{"compound": "CaMgRhGe2", "space_group": "I-4m2", "method": "r2SCAN", "shortest Ge–Ge bond length [angstrom]": 2.50, "shortest Mg–Ge bond length [angstrom]": 2.58, "shortest Rh–Ge bond length [angstrom]": 2.58, "shortest Ca–Ge bond length [angstrom]": 3.17}
{"compound": "V2O3F", "space_group": "Amm2, No. 38", "method": "r2SCAN+U", "enthalpy of formation [eV atom⁻¹]": -2.7}
{"compound": "Zr2NbGe2", "space_group": "P4/mbm", "method": "r2SCAN", "average Bader volume of Zr [Å³]": 15.1, "average Bader volume of Nb [Å³]": 20.0, "average Bader volume of Ge [Å³]": 21.1}
{"compound": "MgCu4Sn", "space_group": "F-43m", "method": "r2SCAN", "bare Drude plasma energy [eV]": 4.27, "lowest bulk plasmon energy [eV]": 13.67, "interband absorption edge [eV]": 0.61, "LSPR quality factor −ε′/ε″ (λ = 633 nm)": 0.72, "α_s (opaque sample) [%]": 33, "visible transmittance T_vis at a film thickness of 10 nm [%]": 14}
{"compound": "Mn2S3", "space_group": "C2/m, No. 12", "method": "r2SCAN", "number of electrons in occupied 3d states per Mn atom": 5.2, "mean energy of the filled manganese 3d states measured from the Fermi level [eV]": -3.83, "number of electrons in occupied 3p states per S atom": 4.8, "mean energy of the filled sulfur 3p states measured from the Fermi level [eV]": -3.66}
{"compound": "RhCuKF6", "space_group": "Imma, No. 74", "method": "r2SCAN+U", "largest sphere-integrated spin magnetisation [Bohr magnetons]": 0.80, "mean spin splitting ⟨ΔE_s⟩ of the filled bands (topmost 1 eV) [eV]": 0.011, "avg. spin splitting (CBM to CBM + 1 eV) [eV]": 0.046, "stabilization energy of the best altermagnetic state over the best competing magnetic state [meV per magnetic atom]": 0.2}
{"compound": "C6H8N10O11", "space_group": "P-1", "method": "r2SCAN+rVV10", "computed VBM–CBM gap [eV]": 2.8}
{"compound": "Na2LiAg3Cl6", "space_group": "C2/m", "method": "r2SCAN", "principal component of the electric field gradient at the sodium site [×10²¹ V/m²]": 0.134, "Na quadrupolar asymmetry parameter η_Q": 0.23, "absolute value of eQV_zz/h at the sodium nucleus [MHz]": 0.338, "frequency of the uppermost Na NQR line [MHz]": 0.171, "principal component of the electric field gradient at the lithium site [×10²¹ V/m²]": -0.029, "Li quadrupolar asymmetry parameter η_Q": 0.20}